First-principles data

Calculations on the band of the torsion of OH bonded to Zn (4 modes per cell) on hydroxylated wz-ZnO(10-10) (surface densities in nm⁻²: terminal OH 3.0, bridging OH 3.0, H2O 3.0) (1.3 nm² cell) with r²SCAN+rVV10 yield a proportion of the band due to the named motion of 75 %. With HSE06, we obtain for an O self-interstitial in α-Al2O3 (charge +1, spin 1/2, about C1 symmetry, nucleus: Al with 6 O at 1.75 to 1.94 Å, 1.76 Å from the atom with the most spin) (remark: the isotropic part lacks core polarization) a ²⁷Al Fermi contact coupling A_iso of -22.5 MHz and an axial part b of the aluminum-27 hyperfine interaction (A∥ = A_iso + 2b) of 1.39 MHz. With r²SCAN+rVV10, we obtain for a full inhibitor layer of acetone (bound by acetone → C3H5O* + ½ H2) on clean (0001) facet of Ru (1.57 nm² cell, 4.4 molecules per nm²) a mean d(C-Ru) of the bonds to the surface of 2.29 angstrom, a mean d(O-Ru) of the bonds to the surface of 2.17 angstrom, a mean Bader charge of the largest adsorbed fragment of a molecule of -0.56 e and an inhibitor-induced change in the dipole moment of the cell, relative to the uninhibited surface, positive if its positive end points away from the surface of 1.66 e Å. Calculations on interstitial Cl in amorphous In-Ga-Zn-O with an In:Ga:Zn atomic ratio of 10:1:1 (at a site where it rests at charge -1 as a chloride ion, with Cl bonded to Ga at 2.30 Å, In at 2.79 Å, In at 2.90 Å, In at 2.93 Å, Fermi level at the conduction band minimum, against ½Cl2) with DD-PBE0 (remark: a learned potential made the glass; not checked against measurements; one site in one model; includes a lasting rearrangement of the glass) yield a formation energy at charge -1 of -0.68 eV. Calculations on the reaction Si-CH3 + H2 → Si-H + CH4 of one molecule with one Si-CH3 bond in organosilicate glass (SiCOH) with one methyl group to each Si (modelled as Si22C22O33H66) (at one 1.84 Å bond picked as typical, with the attacked Si bonded to 3 O and 1 C, and the leaving C to 3 H and 1 Si at angles of 111°, 111° and 111° to the bond) with r²SCAN+rVV10 (remark: not checked against measurements; the glass is a bond-switching model) yield an energy of the unreacted molecule adjacent to the bond vs. the isolated molecule and guest-free glass of -0.10 eV. Calculations on Si on Zr's site in monoclinic ZrO2 (space group P21/c) (charge +1, spin 1/2, about C1 symmetry, nucleus: Zr with 7 O at 2.04 to 2.30 Å, 3.51 Å from the atom with the most spin) with HSE06 yield a quadrupole interaction constant eQV_zz/h for zirconium-91 of -25.6 MHz, an asymmetry parameter η of 0.25, a Voronoi spin population of the atom of -0.001 electrons and a d-projected spin magnetization within the atom's PAW sphere of -0.001 electrons. Calculations on HfO2 (space group P21/c) (baddeleyite structure, axes a < b < c, β = 100°, in compression along [100], other stresses relaxed) with r²SCAN (remark: on a coarse k-mesh that may miss the band edges) yield a band gap at the r2SCAN maximum stress of 3.89 eV. With ωB97M-V//ωB97X-D3(BJ), we obtain for the gas-phase dissociation BiBr3⁺ → BiBr2 + Br⁺ (remark: not checked against measurements) an energy change on dissociation at 0 K of 4.42 eV. With r²SCAN-D4//ωB97X-D3(BJ), we obtain for the gas-phase reaction HfCpCl3 + Si(OH)(OSiH3)3 → Hf(OSi(OSiH3)3)Cl3 + CpH (second reactant: a molecular model of a lone silanol; surface modeled: silica) (remark: not checked against measurements; another of the model's groups binds in the highest saddle, which may lie too low) a ΔH‡(298 K) relative to separated reactants on the singlet surface of 32.1 kJ mol⁻¹. Calculations on the Pd adatom defect in free-standing monolayer MoS2 (2H phase) with r²SCAN+rVV10 + spin-orbit coupling (remark: such values missed their lab check) yield a (+1/0) level relative to the valence band maximum of -0.21 eV, a (+1/0) level's depth below the conduction band minimum of 1.94 eV and a defect level ε(+1/0) with respect to the vacuum level of -6.34 eV. With PBE0-D3(BJ), we obtain for gaseous [BH2(OMe)]2 a total dipole moment of 0.16 D, a HOMO level of -7.53 eV, a computed E_gap (HOMO-LUMO) of 7.44 eV, a zero-point vibrational correction of 349.6 kJ mol⁻¹, a standard-state entropy at 298 K of 347 J/(mol K) and a harmonic vibrational frequency of the most intense IR band of 2579 cm^-1. With B2GP-PLYP-D3(BJ)//ωB97X-D3(BJ), we obtain for the gas-phase dissociative electron attachment e⁻ + MoCl(CO)3 → Mo(CO)3 + Cl⁻ (remark: not checked against measurements) a thermochemical reaction threshold ΔE(0 K) of 0.01 eV.